{"compound": "AlAu₂Ag₂", "space_group": "C2/m", "method": "PET-OMAD-S (machine-learned potential)", "remark": "doubtful: the cell and its end members may not have kept one structure", "alloy formation enthalpy from the I4/m parent compounds Au₄Al and Ag₄Al [meV per atom]": -41.17}